[r²SCAN+D3(BJ)] BiSbS₂I₂ in Pmn2₁, 2D sheet, 2 layers: cleavage energy = 0.39 J/m^2
[AIREBO (force field)] rhombohedral graphite (C) in R-3m, sheet, 4 layers (remark: doubtful: it includes the strain energy of another functional's geometry): cleavage energy = 0.31 J/m^2
[PBE+D3(BJ)] Bi₄SSe₃Te₂ in C2/m, 2D sheet, 1 layer: cleavage energy = 0.40 J/m^2
[PET-MAD-S 1.6+D3(BJ) (machine-learned potential)] rhombohedral MoS₂, 2D sheet, 1 layer: cleavage energy = 0.47 J/m^2
[r²SCAN+D3(BJ)] portlandite (CaH₂O₂), 2D sheet, 2 layers: cleavage energy = 0.53 J/m^2
[PBE+D3] Bi2InSbS6 in Cm, sheet, 2 layers: cleavage energy = 0.38 J/m^2
[MACE-MPA-0+D3(BJ) (machine-learned potential)] WSTe in R3m, 2D sheet, 1 layer: cleavage energy = 0.69 J/m^2
[rev-vdW-DF2] BN in Fmm2, 2D sheet, 2 layers: cleavage energy = 0.36 J/m^2
[CHGNet 0.3.0+D3(BJ) (machine-learned potential)] 24H-CdI2 in P3m1, sheet, 4 layers: cleavage energy = 0.23 J/m^2
[DFT-LDA] ZrTe₂ in P3̄m1, 2D sheet, 3 layers: cleavage energy = 0.32 J/m^2
[PET-OMAD-S+D3(BJ) (machine-learned potential)] TaIrTe4 in Pmn21, sheet, 2 layers: cleavage energy = 1.01 J/m^2
[PET-OMat-S+D3(BJ) (machine-learned potential)] β-GaSe in P6₃/mmc, 2D sheet, 1 layer: cleavage energy = 0.30 J/m^2
[SevenNet-l3i5+D3(BJ) (machine-learned potential)] Zn₂PBr in P3m1, 2D sheet, 2 layers: cleavage energy = 0.30 J/m^2
[PBE+D3(BJ)] Bi₂Sb₂SeTe₅ in Cm, 2D sheet, 1 layer: cleavage energy = 0.44 J/m^2
[PBE+D3(BJ)] HfSeTe in P3m1, 2D sheet, 4 layers: cleavage energy = 0.48 J/m^2
[PBE+D3(BJ)] CdI2-type MgBr₂ in P3̄m1, 2D sheet, 4 layers: cleavage energy = 0.21 J/m^2
[r²SCAN+rVV10] Ge2Sc2Se5 in P-3m1, sheet, 1 layer: cleavage energy = 0.27 J/m^2
[PBE+D3(BJ)] InGaSeTe in R3m, 2D sheet, 3 layers: cleavage energy = 0.34 J/m^2
[PBE+D3(BJ)] PbTiBr6 in R3, sheet, 4 layers: cleavage energy = 0.22 J/m^2
[PBE+D3(BJ)] ordered GaTe₀.₅Se₀.₅ in P3m1, 2D sheet, 3 layers: cleavage energy = 0.33 J/m^2
[r²SCAN+D3(BJ)-ATM] CuHFCl in R3m, 2D sheet, 4 layers: cleavage energy = 1.05 J/m^2
[SevenNet-0+D3(BJ) (machine-learned potential)] W2Se3S in Cm, sheet, 1 layer: cleavage energy = 0.54 J/m^2
[PBE+D3(BJ)] HgSO4 in Pmn21, sheet, 1 layer: cleavage energy = 0.56 J/m^2
[PET-MAD-S 1.6+D3(BJ) (machine-learned potential)] ordered WSe₁.₅Te₀.₅ in P2₁/m, 2D sheet, 2 layers: cleavage energy = 0.42 J/m^2